Simulation summary

TlCN in R3m, No. 160; DFT-HSE06; calculated band gap 3.21 eV
α-MnS in Fm-3m; DFT-HSE06; calculated band gap 2.87 eV
SbNS2F6 in C2/m, No. 12; r2SCAN+rVV10; calculated band gap 2.72 eV
LiCuPt2O6 in Cm, No. 8; DFT-HSE06; calculated band gap 1.18 eV